Computed values

the P-6m2 NbN(10-10)/C2/m Nb2Se(001) interface was studied in r2SCAN+rVV10, where its work of separation equals 1.25 J/m², its shortest distance across equals 2.13 Å and its contact potential equals 1.87 eV. Within r2SCAN+rVV10, the P6_3mc GaN(11-20)/F-43m BeSe(110) interface is found to have a work of separation of 0.817 J/m², a shortest distance across of 1.59 Å and an interface dipole of -1.12 eV. The (105) surface of ZrTe [I41md] was studied in DFT-r2SCAN, where its surface energy equals 1.12 J/m². Within r2SCAN+rVV10 with HSE06 band edges, Ni(001) in contact with HfO2(101) (tetragonal zirconia type) is found to have an electron barrier of 2.45 eV. As measured, Ni on HfO2 has a Schottky barrier for electrons of 3.4 eV (ALD film on (100) Si, internal photoemission). SrCo2O4 [Pnma] was studied in DFT-PBEsol, where its calculated least direct gap equals 0.23 eV. the Fm-3m KF(100)/P-1 HfZrO4(001) [baddeleyite (001)] interface was studied in r2SCAN+rVV10, where its work of separation equals 0.993 J/m², its shortest distance across equals 2.16 Å and its interface dipole equals -2.89 eV. the Fm-3m VN(100)/Fm-3m MgO(100) interface, fit 2 was studied in r2SCAN+rVV10 (remark: this method failed a lab check: work of separation), where its work of separation equals 0.632 J/m². the Fm-3m Cu(111)/P-3m1 ZrTe2(0001) interface was studied in r2SCAN+rVV10, where its work of separation equals 1.17 J/m², its shortest distance across equals 2.51 Å and its contact potential equals -0.266 eV.